DFT results

* monoclinic HfO2 in P21/c, complex formed by Hf-site Nb and Hf-site In, charge -1, spin 1/2, about C1 symmetry, nucleus: Nb with 7 O at 1.94 to 2.27 Å, part of the defect and with the most spin: PBEsol on HSE06 geometries (remark: transition-metal guests' couplings missed their lab check; much of the isotropic part may be the PAW potential's error; the PAW potential put a test molecule's isotropic part far off; the orbital term is left out, and may be large) ⁹³Nb isotropic hyperfine coupling constant -132 MHz